First-principles data

WPt4Cu3 intermetallic in C2/m, No. 12, V_Pt⁰ defect, 32-atom supercell by r2SCAN+SOC => density of electronic states g(E) within roughly 0.4 eV on either side of the Fermi level 0.528 states/eV per atom
Rh2PdAl3 intermetallic in P4/mmm, No. 123, Hg_Al defect (8-fold site), with 16.7% mercury by r2SCAN meta-GGA => density of electronic states g(E) within roughly 0.4 eV on either side of the Fermi level 0.296 states/eV per atom
Co2AlSi2 (cobalt aluminum silicide) in P-3m1, No. 164 by optB86b-vdW => density of electronic states g(E) within roughly 0.4 eV on either side of the Fermi level 0.334 states/eV per atom
Pd7Cu4Ga in P-3m1 by GAM (remark: doubtful: the average over energy may be far from the value at the Fermi level itself, and can even change the other way) => density of electronic states g(E) within roughly 0.4 eV on either side of the Fermi level 0.529 states/eV per atom
Ba3Mg2In7 intermetallic in C2/m, No. 12 by r2SCAN meta-GGA => density of electronic states g(E) within roughly 0.4 eV on either side of the Fermi level 0.431 states/eV per atom
Pd2Au5Zn intermetallic in Pbam, No. 55, V_Zn⁰ defect, 32-atom supercell by HSE06 hybrid DFT => density of electronic states g(E) within roughly 0.4 eV on either side of the Fermi level 0.226 states/eV per atom
La2Pd3IrSn4 intermetallic in C222, No. 21 by GAM => density of electronic states g(E) within roughly 0.4 eV on either side of the Fermi level 0.717 states/eV per atom
Co2FeSi (cobalt iron silicide) in Fm-3m, No. 225, Ir_Co defect, 1 in every 16 substituted by r2SCAN meta-GGA => density of electronic states g(E) within roughly 0.4 eV on either side of the Fermi level 0.386 states/eV per atom, electron spin polarization in an energy window around EF -26.85 %, net spin magnetisation per cell 47.54 Bohr magnetons, largest single-site spin moment (m_max) 3.157 Bohr magnetons